{"compound": "MoSi2-type Au2Al", "space_group": "I4/mmm", "system": "+0.5% biaxial strain in the (001) plane", "method": "PBEsol+SOC", "lowest ω_opt(Γ) (< 0 if imaginary) [cm⁻¹]": 93.58}
{"compound": "Rb5AuI4", "space_group": "I4/mmm", "method": "PET-MAD-S 1.6+D3(BJ) (machine-learned potential)", "bulk elastic modulus [GPa]": 11}
{"compound": "Ba3P2O2Te6", "space_group": "P-3m1", "method": "r²SCAN", "formation energy from the elements [eV/atom]": -1.37}
{"compound": "NaICl2", "space_group": "P63/mmc", "method": "HSE", "formation energy from the elements [eV/atom]": -1.07}
{"compound": "CuSc2AsS2", "space_group": "I-4m2", "method": "HSE", "calculated energy band gap [eV]": 1.89}
{"compound": "NaSnH", "space_group": "P21/m", "method": "TASK", "conduction-band effective mass [m₀]": 0.14}
{"compound": "La4NiPt3Si4", "space_group": "C2", "system": "at 1.5 GPa", "method": "HSE", "V/N [A^3/atom]": 21.3}
{"compound": "KRbIn2As2O", "space_group": "Cm", "method": "DFT-LDA", "remark": "doubtful: it includes the strain energy of another functional's geometry", "enthalpy of mixing ΔH_mix from the C2/m end members Rb2In2As2O and K2In2As2O [meV atom⁻¹]": 1.716}
{"compound": "Hf3TiN4", "space_group": "I4/mmm", "method": "r²SCAN", "cell length a [angstrom]": 4.471, "lattice parameter c [angstrom]": 8.928, "D_calc [g/cc]": 11.90, "mean nearest-neighbour distance [angstrom]": 2.231}
{"compound": "Sr4ZnCuO6", "space_group": "C2/m", "method": "GGA-PBEsol", "formation energy from the elements [eV/atom]": -2.22}
{"compound": "SrCaHf2N4", "space_group": "P4mm", "system": "biaxial ε∥ = +0.8%, (001) plane", "method": "r2SCAN+D3(BJ)", "V/N [A^3/atom]": 16.2}
{"compound": "In2Ga2P3Bi", "space_group": "R3m", "method": "SG4", "V/N [A^3/atom]": 25.3}
{"compound": "Rh2CuGa", "space_group": "Fm-3m", "method": "HSE", "formation energy from the elements [eV/atom]": -0.52}
{"compound": "BiTeF", "space_group": "P3m1", "system": "+0.8% uniaxial strain along [11-20]", "method": "DFT-LDA", "remark": "doubtful: it relaxed to a cell whose proportions differ from the given one's by over 8%", "V/N [A^3/atom]": 23.0}
{"compound": "MgNi2Al", "space_group": "P4/mmm", "system": "ε_[110] = +0.75%, uniaxial", "method": "AM05", "V/N [A^3/atom]": 12.8}
{"compound": "Lu2BiAsO8", "space_group": "C2", "system": "biaxial ε∥ = -1.2%, (001) plane", "method": "GGA-PBEsol", "remark": "without LO-TO splitting", "top zone-centre optical mode [cm⁻¹]": 772}
{"compound": "AgCuHgGeSe4", "space_group": "I-4", "method": "HSE", "calculated energy band gap [eV]": 0.40}
{"compound": "Rh2In3", "space_group": "P-3m1", "system": "at 16 GPa", "method": "r²SCAN", "dilatation ΔV/V [%]": -9.258}
{"compound": "greenockite (cadmium sulfide)", "system": "ε_[1-100] = +0.5%, uniaxial", "method": "DFT-LDA", "calculated minimum direct energy gap [eV]": 0.866, "experiment": "unstrained CdS (wurtzite, P63mc): band gap 2.5 eV (bulk)"}
{"compound": "Ca2RuNiGe2", "space_group": "P-4m2", "method": "GGA-PBEsol", "in-plane ρ0 × λ (⊥ c) [10⁻¹⁶ Ω m²]": 16.46, "c-axis resistivity–mean free path product [10⁻¹⁶ Ω m²]": 16.57, "Poisson's ratio (Voigt–Reuss–Hill average)": 0.248, "longitudinal acoustic velocity (polycrystalline average) [km s⁻¹]": 4.656, "vt (polycrystal) [km s⁻¹]": 2.697, "elastic-constant Debye temperature TD [K]": 332.9}
{"compound": "SnSiO4", "space_group": "Cmmm", "method": "GGA-PBEsol", "lowest ω_opt(Γ) (< 0 if imaginary) [cm⁻¹]": 135.0, "mean κ_lat (T = 300 K) [W/(m K)]": 30.73, "isotopically pure lattice thermal conductivity κ_pure at room temperature, averaged over x, y and z [W/(m K)]": 32.02}
{"compound": "EuLa2Ga3", "space_group": "P4/mmm", "method": "r²SCAN", "vt (polycrystal) [km s⁻¹]": 2.038, "elastic-constant Debye temperature TD [K]": 226.0}
{"compound": "Ta2NbC2", "space_group": "C2/c", "method": "HSE", "calculated energy band gap [eV]": 0.00}
{"compound": "In2Al3P4Sb", "space_group": "R3m", "system": "biaxial ε∥ = -1%, (11-20) plane", "method": "HSE", "calculated minimum direct energy gap [eV]": 1.295, "E_strained − E_unstrained [meV atom⁻¹]": 2.290, "mean in-plane stress σ∥ (positive = tensile) [GPa]": -1.526}